Calculated properties

At the r²SCAN level, orthorhombic In₂TeS in Pmn2₁ (+1% uniaxial strain along [001]) shows a distance from S to its farthest first-shell neighbor of 2.608 Å and a mean transverse normal strain of -0.665 %. According to r²SCAN, orthorhombic NbTiCN in Pmm2 has a near-Fermi-level density of states (DOS, window half-width ≈ 0.2 eV) of 0.649 states/eV per atom, a mean Fermi velocity ⟨vF⟩ of 2.772 10⁵ m/s, an isotropically averaged Drude plasma energy of 3.805 eV and a (ρλ)_avg over directions of 11.42 10⁻¹⁶ Ω m². According to HSE, La2AsO2 in I4/mmm (remark: without LO-TO splitting) has a highest phonon wavenumber at q = 0 (without LO–TO splitting) of 466 cm⁻¹. At the r2SCAN+rVV10 level, trigonal Bi₄S₃OCl₄ in P3m1 shows a calculated Eg (direct) of 2.217 eV.